Simulation summary

tetragonal FeNi3 (No. 139) was studied in MACE-MPA-0 (machine-learned potential), where its E_f equals -0.08 eV/atom.

Within r²SCAN+rVV10, trigonal PtSe4Sn (No. 164) (remark: doubtful: it relaxed to a cell whose proportions differ from the given one's by over 8%) is found to have an E_f of -0.44 eV/atom.

orthorhombic Pd3Rb2Se4 (No. 70) was studied in DFT-r2SCAN (remark: doubtful: it includes the strain energy of another functional's geometry), where its E_f equals -0.83 eV/atom.

Within DFT-r2SCAN, monoclinic Nb5Pt3Si8 (No. 6) is found to have an E_f of -0.48 eV/atom.

Within PET-OMat-S (machine-learned potential), orthorhombic MoSi8W3 (No. 71) is found to have an E_f of -0.37 eV/atom.

Within DFT-PBE, Al6P3AsSb2 (Pm) (remark: doubtful: it includes the strain energy of another functional's geometry) is found to have an E_f of -0.40 eV/atom.

Within DFT-PBEsol, trigonal Al3Ga2N6Y (No. 156) is found to have an E_f of -0.90 eV/atom.

hexagonal GeO4Si (No. 186) was studied in MACE-MPA-0 (machine-learned potential), where its E_f equals -2.32 eV/atom.

Within PET-OMat-S (machine-learned potential), cubic Cu4ScY3 (No. 229) is found to have an E_f of -0.24 eV/atom.

tetragonal CuO4Sn3 (No. 123) was studied in MACE-MPA-0 (machine-learned potential), where its E_f equals -0.92 eV/atom.

hexagonal AlBi3Sc2 (No. 187) was studied in SevenNet-l3i5 (machine-learned potential), where its E_f equals -0.30 eV/atom.

NbZr2W3N6 (P3m1) was studied in revPBE (remark: doubtful: it includes the strain energy of another functional's geometry), where its E_f equals -0.67 eV/atom.